First-principles data

With r2SCAN, we obtain for a (001)-oriented surface of Sr₂Rh₃Sb₄ (Fmmm) (13.3 Å film) a mean NN distance of 2.769 Å, a separation of the film's two opposite outermost atomic planes of 10.83 Å and a smallest interatomic separation of 2.596 Å.